r²SCAN gives Ca₄SiO₆ (R3̄c, rhombohedral) an atomic volume of 11.9 Å³ per atom.
r²SCAN gives the (110) surface of TlY5Te4 (I4/m) an E_surf of 0.60 J m⁻².
DFT (HSE06) gives FeGa₂O₄ (Imma, orthorhombic) (start: HSE06) a HSE06 generalized Kohn–Sham gap underlying the G₀W₀ calculation of 1.28 eV.
r²SCAN gives a (001)-oriented surface of Sc₂InO (Cmcm, orthorhombic) a workfunction of 3.22 eV.
r2SCAN+rVV10 predicts that La₃AsS₆ (Cmc2₁, orthorhombic) has an atomic volume of 27.0 Å³ per atom.
Boltzmann equation in the hybrid HSE06 predicts that CuTaO₃ (C2/m, monoclinic) has a fractional contribution of the wave-like channel to κph at room temperature (BTE, HSE06 force constants) of 6.93 %, a lattice thermal conductivity anisotropy ratio κ_max/κ_min at room temperature (BTE, HSE06) of 2.74, a κL along the lowest-κ direction at room temperature (HSE06, BTE) of 2.54 W/m-K, a mean frequency-normalised phonon linewidth at room temperature from HSE06 Boltzmann transport of 2.32 % and a HSE06 lattice thermal conductivity κ_lat at room temperature, averaged over x, y and z of 4.4 W/m-K.
r²SCAN predicts that Ga₃AlN₄ (Pmn2₁, orthorhombic) has an atomic volume of 11.1 Å³ per atom.
r²SCAN gives YZrB₄ (P6/mmm, hexagonal) a density ρ of 5.55 g/cm3, an energy above the lowest-energy combination of other phases of -5 meV/atom, a cohesive energy of the solid of 6.60 eV atom⁻¹ and a total density of states (TDOS) at EF of 0.23 per eV per atom.
r2SCAN0 predicts that Cs₃YF₆ (I4/mmm, tetragonal) has a ΔHf of -3.56 eV atom⁻¹.
r2SCAN+rVV10 predicts that Sr₂NbO₄ (I4/mmm, tetragonal) has a transparency bandwidth above the lowest plasmon energy of 2.61 eV, a spectral width of the hyperbolic region of 0.55 eV, a chroma of 5, a color coordinate L* of 31, an a* value of -3 and a b* of -4.
r²SCAN gives La3SbSe2 (Immm) a ΔHf of -2.00 eV atom⁻¹.
r²SCAN predicts that MgMoO₄·H₂O (P1̄, triclinic) has a ΔHf of -2.02 eV atom⁻¹.
r2SCAN+U predicts that KCr(SO₄)₂ (C2/m, monoclinic) has a ΔHf of -1.93 eV atom⁻¹. As measured, KCr(SO4)2 (phase not stated) has a formation enthalpy of -562 kcal/mol (298 K).
r²SCAN gives the (131) surface of TaGa2 (Cmcm) an E_surf of 1.64 J m⁻².
r2SCAN+rVV10 gives Sr4BiAsO (I4mm) a density ρ of 5.23 g/cm3, an energy above the lowest-energy combination of other phases of -1 meV/atom and a cohesive energy of the solid of 4.12 eV atom⁻¹.
r²SCAN gives Sc₂OsPb (P4/mmm, tetragonal) a magnetization M of 0.00 Bohr magnetons per atom.
r²SCAN gives a (001)-oriented surface of Sr₂TbRuO₆ (P2₁/c, monoclinic) an E_surf of 1.18 J m⁻².
DD-RSH-CAM with spin-orbit coupling predicts that Sb4S5 (P21) has a calculated band gap of 2.25 eV.
r²SCAN gives La2RhAu (P21/m) an Ep,mid/Ep,max of the three principal plasma energies of 0.97, a solar absorptance of a flat surface of 45 %, a daylight transmittance at a film thickness of 10 nm of 25 %, a localized surface plasmon resonance quality factor −ε1/ε2 at 350 nm of 0.335, a reflectance R at λ = 350 nm of 52 % and a reflectance contrast between polarisations at 350 nm of 4 points.
r²SCAN predicts that Ru5Rh3 (Pmm2) has a 300 K resistivity of 8-nm-wide square nanowires from r2SCAN, corrected for spin-orbit interaction where applicable of 14.4 micro-ohm cm, a r2SCAN Drude scattering time τ of electrons at room temperature, including any SOC correction of 9.3 fs, a phonon contribution to the resistivity at 77 K from Ziman's formula with the r2SCAN functional and any spin-orbit coupling (SOC) correction of 1.34 micro-ohm cm, a r²SCAN intraband plasma frequency with spin-orbit coupling correction, if any of 6.71 eV, a relative temperature coefficient of the electron-phonon resistivity, d(ln ρ)/dT, at room temperature of 0.378 % per K and a r2SCAN electrical resistivity anisotropy ratio (max/min, including any SOC correction) of 1.43.
r²SCAN gives CaSb3O6 (R-3) a magnetization M of 0.00 Bohr magnetons per atom.
r²SCAN gives alpha-Zn₂V₂O₇ (C2/c, monoclinic) a r2SCAN electronic dielectric constant of 4.15.
r²SCAN predicts that Zn₄BeS₅ (I4̄m2, tetragonal) has a bulk modulus K of 82 GPa.
HSE06 gives Sr₃Ga₂O₆ (I4/mmm, tetragonal) a calculated band gap of 2.84 eV.